We ran r²SCAN+rVV10 on Cu(001) on KBr(001) (rock salt structure) (remark: this method failed a lab check: a work of adhesion's change between two substrates) and found that its interfacial work of separation is 0.44 J/m2, its min(W_sep, 2γ_metal) is 0.44 J/m2 and its equilibrium contact angle is 141 degrees.
We ran r²SCAN+rVV10 on P63/mmc Dy(10-10) on Pbca HfO2(010) (remark: this method failed a lab check: work of separation) and found that its interfacial work of separation is 2.54 J/m2.
When R-3 ZnTiO3(10-14) on Fm-3m HfO2(110) is calculated with r²SCAN+rVV10, the interfacial work of separation is 1.87 J/m2, the shortest film–substrate distance is 1.82 Å and the dipole-induced potential shift at the interface is 1.09 eV.
When Cu3TaS4(100) covered by RhSi(100) is calculated with r²SCAN+rVV10 (remark: this method failed a lab check: work of separation), the interfacial work of separation is 0.99 J/m2.
We ran r²SCAN+rVV10 on a Sn(100)/aluminium diboride-type ScB2(10−11) stack and found that its interfacial work of separation is 1.90 J/m2, its min(W_sep, 2γ_metal) is 1.19 J/m2, its equilibrium contact angle is 0 degrees and its interfacial separation is 2.41 Å.
We ran r²SCAN+rVV10 on hexagonal BN(0001) covered by GeS(100) and found that its interfacial work of separation is 0.34 J/m2, its shortest film–substrate distance is 3.33 Å and its dipole-induced potential shift at the interface is 0.29 eV.
When Ca2Pt3O8(0001) covered by NdZn(111) is calculated with r²SCAN+rVV10 (remark: this method failed a lab check: work of separation), the interfacial work of separation is 3.12 J/m2.
We ran r²SCAN+rVV10 on RuAs2(010) covered by LuIr2(111) (remark: this method failed a lab check: work of separation) and found that its interfacial work of separation is 3.10 J/m2.